A (10-10)-oriented surface of Y-Pd-In-Al compound Y3PdIn2Al3 [P-62m, hexagonal] (18.5 Å film) was studied in vdW-DF3-opt2 (remark: doubtful: it includes the strain energy of another functional's geometry), where its surface energy equals 1.3 J/m2.